Formula	Space group	Case	Theory	Remark	Result
ordered Hf0.5Zr0.5O2	No. 7	lanthanum–tungsten complex (La_{Hf}–W_{Hf}), ordered alloy, ground-state structure in each charge state	r2SCAN meta-GGA	not checked against measurements	V_rel (q = +1, E_F = VBM) 10.1 Å^3; trace of the relaxation volume tensor for q = +1, E_F at the CBM 12.2 Å^3; linear strain dependence of the formation energy under in-plane biaxial tension on (001), defect charge +1, Fermi level pinned at the valence band edge -205 meV/%; rate of change of formation energy with axial tensile strain, stress applied along [100] only, charge +1, electron chemical potential at the valence band maximum -87 meV/%
alpha-Al2O3	R-3c	N on O's site next to Y on Al's site, in its lowest form at each charge	HSE06 hybrid DFT	the pair may not be bound; not checked against measurements	V_rel (q = -1, E_F = VBM) 16.5 Å^3; trace of the relaxation volume tensor for q = -1, E_F at the CBM 8.3 Å^3; linear strain dependence of the formation energy under in-plane biaxial tension on (001), defect charge -1, Fermi level pinned at the valence band edge -599 meV/%; rate of change of the formation energy with uniaxial-stress tensile strain along [100], q = -1, Fermi energy at the valence band edge, lowest value over orientations -216 meV/%; maximum strain derivative of the defect formation energy over orientations, uniaxial tension along [100], charge state -1, Fermi level at the VBM -201 meV/%